compound  space group  case  theory  result
Au₅GaMg  P4/mmm, tetragonal  -  r²SCAN  calculated Eg (with SOC) 0.00 eV
S₂TlYb  R-3m, rhombohedral  -  HSE06  calculated smallest valence-to-conduction band separation at the same k-point 1.40 eV
Fe₂IrPt₆  Fmmm, orthorhombic  -  r²SCAN  plasma frequency 3.62 eV; root-mean-square Fermi velocity 3.37 ×10⁵ m/s; ρλ 14.0 ×10⁻¹⁶ Ω m²; minimum plasma frequency 3.19 eV; maximum plasma energy ħω_p 4.08 eV; resistivity–mean free path product along the best axis 11.6 ×10⁻¹⁶ Ω m²
AuPuTe₃Tl  Cmcm, orthorhombic  -  r²SCAN+rVV10  net magnetization 0.00 Bohr magnetons per atom
Br₈K₆Yb  Fm-3m, cubic  -  r²SCAN+rVV10  shortest Yb–Br bond length 2.91 Å; shortest K–Br bond length 3.25 Å
Ga₂Ru₃Ti  P4/mmm, tetragonal  -  r²SCAN  average Bader charge of Ti 1.48 e; average Bader charge of Ru -0.81 e; average Bader charge of Ga 0.48 e
Zr2Ni21B6  Fm-3m  -  r²SCAN  Zr 4d orbital occupancy per atom 3.1; Zr 4d-band center vs. EF (occupied states) -3.17 eV; Ni 3d orbital occupancy per atom 8.8; Ni 3d-band center vs. EF (occupied states) -2.20 eV; B 2p orbital occupancy per atom 2.8; B 2p-band center vs. EF (occupied states) -4.81 eV
CuSiTa₄  I422, tetragonal  -  r²SCAN  ε2^inter(0.5 eV) 44; ε2^inter(0.75 eV) 48; ε2^inter(1 eV) 30; ε2^inter(1.25 eV) 32; ε2^inter(1.5 eV) 27; ε2^inter(2 eV) 19
CaIr2GaSi  P4/nmm  -  r²SCAN  density of states at the Fermi energy including spin-orbit interaction 0.31 per eV per atom
Co₃PtZr₂  R-3m, rhombohedral  -  r²SCAN  saturation magnetic polarisation Js 0.46 T; spin polarisation at the Fermi level -30 %
CoCrLa₂O₆  P2₁/c, monoclinic  -  r²SCAN+U  Co local moment 0.07 μ_B; Cr local moment 2.39 μ_B
C₁₉H₂₀INO₃  P1, triclinic  -  r²SCAN+rVV10  shortest H–O bond length 0.98 Å; shortest C–H bond length 1.08 Å; shortest C–O bond length 1.35 Å; shortest C–C distance 1.36 Å; shortest C–N bond length 1.36 Å; shortest H–I bond length 2.62 Å
BaMgAu2Ga  I-4m2  -  r²SCAN  heat of formation -0.64 eV per atom
P₅Sc₆  C2/m, monoclinic  -  r²SCAN  calculated bandgap energy 0.00 eV
Cu₂Pd₄Pt₃  C2/m, monoclinic  -  r²SCAN  Pd-4d N(EF) per eV per Pd atom 1.02; Pt-5d N(EF) per eV per Pt atom 1.28; Cu-3d N(EF) per eV per Cu atom 0.31
CoO₂Rb  I-42d, tetragonal  -  r²SCAN+U  effective mass of electrons 2.40 m_e
CuLi₂O₄Pd  P2/m, monoclinic  -  r²SCAN  mn* at 2° to the bc-plane normal 0.54 m_e; electron effective mass along a direction 2° from [001] 0.99 m_e; me*[010] 1.4 m_e
Zr2Si2TeSe  P4mm  -  r²SCAN  mean atomic volume 21.1 Å3/atom
InO₈V₃  P1, triclinic  -  r²SCAN+U  zz component of the In electric-field-gradient tensor in its principal axis system -4.88 ×10²¹ V/m²; EFG asymmetry parameter η at the In site 0.39; magnitude of CQ(In) 91.0 MHz; max. NQR freq. (In) 15.0 MHz
Cr₃MnRh₁₂  P4/mmm, tetragonal  -  r²SCAN  mean atomic volume 13.6 Å3/atom
KGa  Pnma  -  r²SCAN  real relative permittivity (n² − k²) at 633 nm 7.3; optical dielectric constant (imaginary part, 633 nm) 9.5
AgBa₂Ga₂  C2/m, monoclinic  -  r²SCAN  CIELAB lightness L* 76; CIELAB a* 0.00; b* value 13; metric chroma C*ab 13
Ag₅O₅Sb  C2/m, monoclinic  -  r²SCAN  effective mass of electrons 0.71 m_e
Al₃ZnZr₂  R-3m, rhombohedral  -  r²SCAN  bare conduction-electron plasma energy Ep 2.82 eV; minimum principal-axis bare plasma energy ħω_p,min 2.71 eV; lowest-energy plasmon 16.28 eV; solar energy absorption of an opaque layer 45 %; visible light transmittance of a 10 nm film 19 %; energy width ΔE of the hyperbolic window 0.00 eV
AlPd₆Sb₂  P-62m, hexagonal  -  r²SCAN  shortest Pd–Al bond length 2.51 Å; shortest Pd–Sb bond length 2.65 Å
RhSbTe₄  P2/m, monoclinic  -  r²SCAN+rVV10  shear modulus G 24.0 GPa; Young's modulus (Y) 62.2 GPa; transverse contraction ratio 0.30; density 7.46 g/cc; bulk modulus 46.0 GPa; universal anisotropy index A^U 2.6
Hg2InBr  Cmcm  -  r²SCAN+rVV10  real relative permittivity (n² − k²) at 633 nm 29; optical dielectric constant (imaginary part, 633 nm) 12
Ca₃Ni₂PdPt₆  R-3m, rhombohedral  -  r²SCAN  Ca-3d N(EF) per eV per Ca atom 0.12; Ni-3d N(EF) per eV per Ni atom 0.62; Pd-4d N(EF) per eV per Pd atom 0.27; Pt-5d N(EF) per eV per Pt atom 0.41
Bi2PdZrO6  C2  -  r²SCAN  shear modulus G 38.9 GPa; Young's modulus (Y) 104 GPa; transverse contraction ratio 0.34; density 8.35 g/cc; bulk modulus 97.8 GPa; universal anisotropy index A^U 2.7
EuLuPd₂  P4/mmm, tetragonal  151Eu Mössbauer spectrum  r²SCAN  isomer shift at Eu nuclei (EuF₃ standard) -5.6 mm/s; signed quadrupole coupling constant (QCC) of Eu -11.91 mm/s; zz component of the Eu electric-field-gradient tensor in its principal axis system -9.48 ×10²¹ V/m²; EFG asymmetry parameter η at the Eu site 0.00
Rb4CrSe4  P42/nmc  -  r²SCAN+rVV10  magnitude of CQ(Cr) 5.35 MHz; max. NQR freq. (Cr) 2.67 MHz; zz component of the Se electric-field-gradient tensor in its principal axis system 12.6 ×10²¹ V/m²; EFG asymmetry parameter η at the Se site 0.24
B₂Ba₃Ni₇  R-3m, rhombohedral  -  r²SCAN  zz component of the B electric-field-gradient tensor in its principal axis system -0.21 ×10²¹ V/m²; EFG asymmetry parameter η at the B site 0.00; magnitude of CQ(B) 0.204 MHz; max. NQR freq. (B) 0.102 MHz